r2SCAN meta-GGA predicts that cubic SnAgLi₂ in Fm3̄m, no. 225 has a bulk modulus of 46 GPa.